crystal; case; method; mean number of bonds to the surface [per molecule]; mean bond length from the molecule's O to the surface's Pt [Å]
bare Pt(111); ordered monolayer of the phosphonic acid C6H2F5O3P (R-PO(OH)2 → RPO3H* + ½ H2, R = pentafluorophenyl), 3 molecules per nm², 1 per cell; rev-vdW-DF2; 2; 2.17